At the rev-vdW-DF2 level, Si2H6 adsorbed on Mo(321) precovered with 5.4 Si per nm² (1.11 nm² cell) (remark: an adsorbate has partly split; it may split as it lands) shows a shortest bond from adsorbate Si to surface Mo of 2.46 Å, a shortest bond from adsorbate H to surface Mo of 1.82 Å, a longest Si-H bond length within the adsorbate of 1.67 Å and a Si-Si bond length within the adsorbate of 2.82 Å.